Simulation summary

According to DFT (LDA), W4PdSi5 (P4/mmm) (remark: doubtful: it includes the strain energy of another functional's geometry) has a formation enthalpy of -0.05 eV/atom.
According to DFT-HSE06, Zr3Mo3N4 (R32) has a lowest zone-center optical phonon frequency (negative if imaginary) of 152.8 cm^-1.
At the DFT-PBEsol level, Al4 As1 P1 Sb2 (P3m1) shows a me* of 0.21 m_0.
At the DFT (LDA) level, Au1 Mo1 Ti1 (P4/nmm) shows a formation enthalpy of -0.35 eV/atom.
At the DFT-r2SCAN level, Mg2 O3 Zn1 (P-6m2) (+1% biaxial strain in the (0001) plane) shows an out-of-plane strain ε⊥ for the (0001) orientation of -0.769 %.
At the DFT-HSE06 level, Hf1 K2 Pb1 Te4 (P2/m) (at 1.5 GPa) shows a cell volume per atom of 33.7 Å3/atom.
According to DFT-PBEsol, LiNbO3-type ZnTiO3 (R3c) (+1.5% biaxial strain in the (0001) plane) has a low-frequency dielectric constant of 42.8. Experiment gives unstrained ZnTiO3 (R-3) a static permittivity of 21 (ceramic, microwave frequency).
According to DFT-r2SCAN, Zr6AlGa2N3 (C2/m) has a cell volume per atom of 16.2 Å3/atom.
According to DFT-r2SCAN, Ag1 Ca1 Ge2 Pt1 (I-4m2) (remark: without LO-TO splitting) has a highest-frequency Γ mode without LO–TO splitting of 238 cm^-1.
At the DFT (LDA) level, GaZn5 (P-3m1) shows an electronic density of states near the Fermi level (within about 0.2 eV) of 0.257 states/eV per atom.
According to PET-OMat-S (machine-learned potential), Ga7 N1 Sb6 (R3m) (remark: without LO-TO splitting) has a highest-frequency Γ mode without LO–TO splitting of 543 cm^-1.
At the MACE-MPA-0 (machine-learned potential) level, Cu3 Ni2 Pt1 (P-6m2) (remark: without LO-TO splitting) shows a highest-frequency Γ mode without LO–TO splitting of 249 cm^-1.
At the PET-MAD-S 1.6 (machine-learned potential) level, Ba4 Br1 I1 N2 (R-3m) (remark: without LO-TO splitting) shows a highest-frequency Γ mode without LO–TO splitting of 370 cm^-1.
According to DFT-r2SCAN, In3Ga4SbAs6 (Cm) (remark: without LO-TO splitting) has a highest-frequency Γ mode without LO–TO splitting of 253 cm^-1.
At the SevenNet-0 (machine-learned potential) level, Co3 Nb1 Ru3 Ta1 (P4mm) (remark: without LO-TO splitting) shows a highest-frequency Γ mode without LO–TO splitting of 203 cm^-1.
According to DFT (LDA), Ge1 Li2 Se3 (Imm2) has a me* of 0.31 m_0.
According to r2SCAN+SOC, Bi1 Cu3 Te4 (I4/mmm) has a calculated Eg of 0.00 eV.
At the PET-OMat-S (machine-learned potential) level, Cu1 Ir1 Rh3 (Cm) shows a Debye characteristic temperature from elastic data of 404.5 K.
At the HSE12 level, CdTlCl (P4/nmm) shows an electronic density of states near the Fermi level (within about 0.4 eV) of 0.108 states/eV per atom.
According to optPBE-vdW, VPd (Pmma) (+0.75% uniaxial strain along [100]) has a lowest zone-center optical phonon frequency (negative if imaginary) of 47.30 cm^-1.
According to DFT-r2SCAN, Au1 Ba1 Bi1 Ca1 (F-43m) has a directionally averaged hole effective mass (harmonic mean) of 0.266 m_0.
At the DFT-HSE06 level, ScIrPdIn (I-4m2) shows a cell volume per atom of 16.9 Å3/atom.
At the DFT-r2SCAN level, As4 Ba3 Zn2 (C2/m) shows a formation enthalpy of -1.05 eV/atom.
At the BEEF-vdW level, Al3 As5 In3 Sb1 (Cm) (remark: doubtful: the gap is so narrow that the bands may be inverted) shows a directionally averaged hole effective mass (harmonic mean) of 0.095 m_0.
At the HSEsol level, Hg1 Mg2 Se6 Zn3 (P3m1) shows a calculated smallest direct gap of 1.387 eV and a directionally averaged hole effective mass (harmonic mean) of 0.376 m_0.
According to LDA+SOC, MnRh2Ga (Fm-3m) has an electronic density of states near the Fermi level (within about 0.2 eV) of 0.616 states/eV per atom, a largest on-site spin moment of 3.283 μ_B and a largest absolute orbital contribution to an atom's magnetic moment of 0.037 μ_B.
At the vdW-DF3-opt1 level, W4Si3Ge5 (Imm2) shows a calculated Eg of 0.00 eV.
At the r2SCAN+D3(BJ)-ATM level, K3Ta2PO9 (P-3m1) shows a formation enthalpy of -2.59 eV/atom.
According to MS2, Br1 Fr6 I1 Se2 (P-6m2) has a calculated smallest direct gap of 1.773 eV.
According to DFT-PBEsol, LaYCu2O4 (P-3m1) has a bulk modulus K of 118 GPa.
At the DFT-r2SCAN level, Ca4AsSe2Cl (I4/mmm) shows a calculated smallest direct gap of 1.825 eV.
According to DFT-PBEsol, Ge1 Mg1 O4 Pb1 (Pmc2_1) has a bulk modulus K of 70 GPa.